DFT results

According to PET-OMAD-S (machine-learned potential), a neutral Te vacancy (next to 3 Pt) in TiPtTe4 (space group P-3m1) (24-atom cell, from the pure elements) (remark: doubtful: it includes the strain energy of another functional's geometry) has an E_form of 1.79 eV.
According to PET-OMat-S (machine-learned potential), a neutral Hf-site vacancy (8-fold site) in Al2CoCu3Hf2 (space group P3m1) (32-atom supercell, referenced to the pure elements) has an E_form of 3.29 eV.
According to HSE06, a neutral Ge-site vacancy (next to 2 Ge and 2 Si) in ordered Ge0.4Si0.6 (space group Imma) (supercell of 50 atoms, under germanium-rich conditions) (remark: doubtful: it includes the strain energy of another functional's geometry) has an E_form of 3.76 eV.
According to MACE-MPA-0 (machine-learned potential), a neutral Te-site vacancy (site 5 of 7) in ordered Hf0.25Zr0.75Se0.25Te1.75 (space group Pm) (24-atom supercell, referenced to the pure elements) (remark: doubtful: it includes the strain energy of another functional's geometry) has an E_form of 2.20 eV.
According to rSCAN, neutral interstitial Al in Ag2Al3Ni (space group P-6m2) (24-atom supercell, referenced to the pure elements) (remark: doubtful: it includes the strain energy of another functional's geometry) has an E_form of 1.44 eV.
At the r2SCAN level, a neutral Sn-on-Cr antisite defect in Cr4Se8Sn (space group F-43m) (26-atom supercell, referenced to the pure elements) shows an E_form of 1.22 eV.
According to r2SCAN+SOC, a neutral Hf-site vacancy (site 1 of 4) in C3Hf7 (space group R-3m) (supercell of 30 atoms, under hafnium-rich conditions) (remark: doubtful: it includes the strain energy of another functional's geometry) has an E_form of 3.17 eV.
At the rSCAN level, a neutral Sn-site vacancy in ordered Si0.5Ge0.375Sn0.125 (space group Cmm2) (32-atom supercell, referenced to the pure elements) (remark: doubtful: it includes the strain energy of another functional's geometry) shows an E_form of 2.98 eV.
According to r2SCAN, a neutral N-site vacancy in AuLaN (space group P4/nmm) (24-atom supercell, referenced to the pure elements) has an E_form of 0.78 eV.
According to optPBE-vdW, a neutral Mo-site vacancy (next to 4 Mo and 4 V) in Mo3V2 (space group R-3m) (supercell of 35 atoms, under molybdenum-rich conditions) (remark: doubtful: it includes the strain energy of another functional's geometry) has an E_form of 3.49 eV.
According to optB88-vdW, a neutral Te-site vacancy (site 1 of 4) in Sb4Te7Y (space group P-3m1) (36-atom supercell, referenced to the pure elements) (remark: doubtful: it includes the strain energy of another functional's geometry) has an E_form of 0.34 eV.
According to r2SCAN+rVV10, a neutral V vacancy in VCo2Pt (space group P4/mmm) (32-atom cell, from the pure elements) (remark: doubtful) has an E_form of 2.27 eV.